Computed values

[r²SCAN+D3(BJ)] (110) MgAgAs-type LuAuSn surface, t_film = 9.3 Å: density of states N(E) averaged over approximately EF ± 0.2 eV = 0.351 states/eV per atom
[PBE] orthorhombic PtSi (Pnma), (001) surface, 14.9 Å film: density of states N(E) averaged over approximately EF ± 0.2 eV = 0.359 states/eV per atom
[PBE] (110) Ge1 Si1 V1 surface (F222), t_film = 6.1 Å: density of states N(E) averaged over approximately EF ± 0.2 eV = 0.594 states/eV per atom
[PW91] (110) Heusler MnRh2Ge surface, t_film = 8.5 Å: density of states N(E) averaged over approximately EF ± 0.2 eV = 0.559 states/eV per atom, spin polarization near EF = 22.90 %, maximum local spin moment = 4.198 Bohr magnetons
[RPBE] D019 MoCo3 (P63/mmc), (10-10) surface, 8.8 Å film: density of states N(E) averaged over approximately EF ± 0.2 eV = 0.914 states/eV per atom, spin polarization near EF = -42.54 %, maximum local spin moment = 1.517 Bohr magnetons
[PBE] HfZr (P-6m2), (11-20) surface, 9.7 Å film (remark: doubtful): density of states N(E) averaged over approximately EF ± 0.2 eV = 0.890 states/eV per atom
[PBE] (100) rutile-type RhO2 surface, t_film = 4.5 Å: density of states N(E) averaged over approximately EF ± 0.2 eV = 1.062 states/eV per atom
[PBEsol] rammelsbergite (NiAs2), (100) slab, t_film = 7.0 Å (remark: doubtful): density of states N(E) averaged over approximately EF ± 0.2 eV = 0.515 states/eV per atom
[PBEsol] Ga1 In2 (I4/mmm): density of states N(E) averaged over approximately EF ± 0.2 eV = 0.395 states/eV per atom, average vF = 11.52 10⁵ m/s
[PBEsol] Ta2Mo (Fmmm), (001) surface, 13.6 Å film: density of states N(E) averaged over approximately EF ± 0.2 eV = 0.982 states/eV per atom
[revPBE] tetragonal WSi2 (I4/mmm), (001) surface, 7.8 Å film: density of states N(E) averaged over approximately EF ± 0.2 eV = 0.596 states/eV per atom
[LDA] C2 Ta1 Zr1 (P4/mmm): density of states N(E) averaged over approximately EF ± 0.2 eV = 0.291 states/eV per atom, average vF = 7.273 10⁵ m/s
[optB88-vdW] (010) Fe1 Mo1 P1 surface (Pnma), t_film = 3.6 Å (remark: doubtful): density of states N(E) averaged over approximately EF ± 0.2 eV = 1.033 states/eV per atom
[revPBE] PtTe2 (P-3m1), (11-20) surface, 10.1 Å film: density of states N(E) averaged over approximately EF ± 0.2 eV = 0.466 states/eV per atom
[PBEsol] (11-20) Fe1 Ni1 Pt1 surface (P3m1), t_film = 6.6 Å: density of states N(E) averaged over approximately EF ± 0.2 eV = 0.971 states/eV per atom, spin polarization near EF = -45.01 %, maximum local spin moment = 3.022 Bohr magnetons
[LDA] (001) Cr3 Se4 surface (C2/m), t_film = 16.8 Å: density of states N(E) averaged over approximately EF ± 0.2 eV = 0.481 states/eV per atom, spin polarization near EF = 30.15 %, maximum local spin moment = 3.496 Bohr magnetons